Calculated properties

Q: What does r2SCAN molecular dynamics give for one impact of a neutral 25 eV Ar atom on a-Si₃N₄ with F and NH (rearranged structure) (incident along the normal, aimed at a point 0.1 Å from the middle of the widest gap between the top atoms, on a line that passes 0.24 Å from H 1.7 Å below the top and 0.37 Å from N 2.5 Å below the top, slab at 0 K, depths below the host's highest atom, negative above it) (remark: the total energy wasn't well conserved; one trajectory, not a mean; a learned potential made the glass)?
A: The rise in potential energy 41.4 fs into the simulation is 13.61 eV, the rise in potential energy 57.8 fs into the simulation is 16.56 eV, the rise in potential energy 97.6 fs into the simulation is 11.49 eV, the rise in potential energy 144.1 fs into the simulation is 10.88 eV, the rise in potential energy 184.5 fs into the simulation is 7.58 eV and the rise in potential energy 224 fs into the simulation is 6.94 eV.

Q: What does r2SCAN molecular dynamics give for one impact of a neutral 5 eV F atom on bare Cu(111) (incident along the normal, aimed at a point 0.1 Å from the highest Cu atom, on a line that passes 0.10 Å from Cu at the top and 1.36 Å from Cu 2.1 Å below the top, slab at 0 K, depths below the host's highest atom, negative above it) (remark: the total energy wasn't well conserved; one trajectory, not a mean)?
A: The rise in potential energy 1.1 fs into the simulation is -1.91 eV, the rise in potential energy 8.4 fs into the simulation is -3.16 eV, the rise in potential energy 15.2 fs into the simulation is -2.29 eV, the rise in potential energy 20.1 fs into the simulation is 3.44 eV, the rise in potential energy 29.2 fs into the simulation is -3.20 eV and the rise in potential energy 40.9 fs into the simulation is 0.10 eV.

Q: What does r2SCAN molecular dynamics give for one impact of a neutral 4 eV Xe atom on adsorbate-free Pt(111) (approach at 45° from perpendicular, extrapolated incoming path passing two first-layer Pt atoms at 1.40 and 1.12 Å, target temperature 0 K, depth increasing inward from the highest host atom) (remark: one trajectory, not a mean)?
A: The rise in potential energy 466.8 fs into the simulation is 0.76 eV and the rise in potential energy 508.8 fs into the simulation is 0.66 eV.

Task: estimate the r2SCAN molecular dynamics result for one impact of a neutral 5 eV Cl atom on adsorbate-free W(110) (at normal incidence, aiming point 0.1 Å from the highest W atom, line of incidence 0.10 Å from surface W and 1.48 Å from W at a depth of 2.1 Å, substrate at 0 K, depths relative to the highest substrate atom, positive into the substrate) (remark: one trajectory, not a mean).
Answer: rise in potential energy 1.3 fs into the simulation -1.62 eV, rise in potential energy 11.5 fs into the simulation -2.66 eV, rise in potential energy 21 fs into the simulation -3.37 eV, rise in potential energy 33.6 fs into the simulation 4.40 eV, rise in potential energy 37.1 fs into the simulation 2.09 eV and rise in potential energy 50.1 fs into the simulation -2.81 eV

Q: What does r2SCAN molecular dynamics give for the recoil ejection of F from the surface of rearranged form of amorphous SiO2 with OH, then modified (added HF: 0.7 per nm²) (kick along the outward normal to the F atom, which has 1 F-Si bond to the surface and lies 1.47 Å below the highest atom, 1.45 nm² cell at 0 K, one trajectory after a recoil of 9.178 eV) (remark: a learned potential made the glass)?
A: The rise in potential energy 5.75 fs into the simulation is 1.52 eV, the rise in potential energy 12.3 fs into the simulation is 3.48 eV, the rise in potential energy 18.69 fs into the simulation is 4.84 eV, the rise in potential energy 27.52 fs into the simulation is 5.97 eV, the rise in potential energy 38.02 fs into the simulation is 6.49 eV and the rise in potential energy 50.02 fs into the simulation is 6.79 eV.

Q: What does r2SCAN molecular dynamics give for the recoil ejection of Hf from the surface of bare (1̄11)-oriented monoclinic HfO₂ surface (PKA: Hf with 6 Hf–O bonds to the surface, depth from topmost atom: 0.91 Å, E_PKA = 17.38 eV, direction: outward normal, cell: 1.31 nm², temperature: 0 K, one trajectory)?
A: The rise in potential energy 143.48 fs into the simulation is 13.48 eV, the rise in potential energy 187.42 fs into the simulation is 14.11 eV and the rise in potential energy 246.3 fs into the simulation is 14.21 eV.

Task: estimate the r2SCAN molecular dynamics result for the recoil ejection of Br from the surface of Br-modified H-Si(111) (originally one H on each top Si, 5.2 Br/nm² in place of H) (T = 0 K, cell area A = 1.15 nm², E_recoil = 4.904 eV, outward and ⊥ surface, outermost Br bound to 1 surface Si, single trajectory).
Answer: rise in potential energy 16.19 fs into the simulation 0.84 eV, rise in potential energy 33.79 fs into the simulation 1.81 eV, rise in potential energy 53.59 fs into the simulation 2.72 eV, rise in potential energy 82.19 fs into the simulation 3.68 eV and rise in potential energy 115.19 fs into the simulation 4.08 eV

Q: What does r2SCAN molecular dynamics give for the recoil ejection of Mo from the surface of Mo(110), with half a layer of O in threefold hollows (2×1) (kick along the outward normal to the Mo atom, which has 10 Mo-Mo and 1 Mo-O bonds to the surface and lies 1.20 Å below the highest atom, 1.12 nm² cell at 0 K, one trajectory after a recoil of 9.246 eV)?
A: The rise in potential energy 13.78 fs into the simulation is 1.29 eV, the rise in potential energy 25.75 fs into the simulation is 2.29 eV, the rise in potential energy 41.68 fs into the simulation is 3.85 eV, the rise in potential energy 59.28 fs into the simulation is 4.71 eV, the rise in potential energy 77.28 fs into the simulation is 5.57 eV and the rise in potential energy 98.28 fs into the simulation is 6.47 eV.

Task: estimate the r2SCAN molecular dynamics result for the recoil ejection of Ge(SH) from the surface of Ge(100)-(2×1), with one SH and one H on each dimer, and every SH on the same side of the row (COM kick to Ge(SH) along the outward normal, E_recoil = 6.926 eV, 3 Ge-Ge bonds to slab, group's Ge at depth 2.38 Å from topmost atom, A_cell = 1.28 nm², T = 0 K, one run).
Answer: rise in potential energy 173.52 fs into the simulation 5.31 eV and rise in potential energy 219.72 fs into the simulation 5.44 eV

Task: estimate the r2SCAN molecular dynamics result for one impact of a neutral 48 eV Ar atom on graphite(0001) (incident along the normal, aimed at a point 0.1 Å from the highest C atom, on a line that passes 0.10 Å from C at the top and 1.36 Å from C at the top, slab at 0 K, depths below the host's highest atom, negative above it) (remark: one trajectory, not a mean).
Answer: rise in potential energy 182.6 fs into the simulation 16.95 eV and rise in potential energy 347.7 fs into the simulation 11.58 eV

Q: What does r2SCAN molecular dynamics give for one impact of a neutral 25 eV Ar atom on Si₀.₅Ge₀.₅(100)-p(2×2) (clean, buckled dimers) (incident along the normal, aimed at a point 0.1 Å from the middle of the widest gap between the top atoms, on a line that passes 0.51 Å from Ge 2.9 Å below the top and 1.52 Å from Ge 4.3 Å below the top, slab at 0 K, depths below the host's highest atom, negative above it) (remark: one trajectory, not a mean)?
A: The rise in potential energy 1.2 fs into the simulation is -0.03 eV, the rise in potential energy 7.1 fs into the simulation is 0.02 eV, the rise in potential energy 13 fs into the simulation is 0.31 eV, the rise in potential energy 19 fs into the simulation is 1.40 eV, the rise in potential energy 25.2 fs into the simulation is 4.53 eV and the rise in potential energy 32.2 fs into the simulation is 10.85 eV.

Q: What does r2SCAN molecular dynamics give for the recoil ejection of AlF from the surface of fluorinated α-Al2O3(1-102), with 8.2 terminal F and 8.2 bridging F per nm² (kick along the outward normal to the group AlF as a whole with ligands that it shared with its neighbours, which has 5 Al-O and 2 F-Al bonds to the surface and whose Al lies 3.19 Å below the highest atom, 1.22 nm² cell at 0 K, one trajectory after a recoil of 21.16 eV)?
A: The rise in potential energy 59.94 fs into the simulation is 9.51 eV, the rise in potential energy 72.04 fs into the simulation is 10.32 eV, the rise in potential energy 87.09 fs into the simulation is 10.75 eV, the rise in potential energy 105.87 fs into the simulation is 11.95 eV, the rise in potential energy 122.83 fs into the simulation is 10.18 eV and the rise in potential energy 140.15 fs into the simulation is 10.22 eV.

Q: What does r2SCAN molecular dynamics give for the recoil ejection of C from the surface of bare 4H-SiC(11-20) (10.97 eV primary knock-on atom C in the topmost position, 3 C–Si bonds to the slab, directed along the normal toward vacuum, 1.07 nm² cell, 0 K, one simulation)?
A: The rise in potential energy 4.13 fs into the simulation is 1.18 eV, the rise in potential energy 8.68 fs into the simulation is 3.56 eV, the rise in potential energy 13.15 fs into the simulation is 5.57 eV, the rise in potential energy 19.85 fs into the simulation is 6.99 eV, the rise in potential energy 27.96 fs into the simulation is 7.66 eV and the rise in potential energy 39.42 fs into the simulation is 8.61 eV.